DFT results

RPBE//rev-vdW-DF2 predicts that the reaction Ru(dmbd)(CO)3* + O* → Ru(dmbd)(CO)2* + CO2* on Ru(0001) precovered with 7.5 O per nm² (1.59 nm² cell, dmbd: 2,3-dimethylbutadiene) (remark: an adsorbed state may be short-lived; the barrier may be too high, as the path starts above the reactants' lowest state; only an estimate, as no saddle converged) has an activation energy relative to the separately adsorbed reactants of 2.54 eV.

optB88-vdW//rev-vdW-DF2 predicts that the surface step Mo(CH3)Cl3* + H* → MoCl3* + CH4* on the (110) face of molybdenum (remark: the same calculation in rev-vdW-DF2 missed its lab check; a bond is so stretched that an adsorbate may be little more than its pieces; probably too high; only an estimate, as no saddle converged; further bonds break past the saddle) has an activation energy relative to the separately adsorbed reactants of 1.25 eV.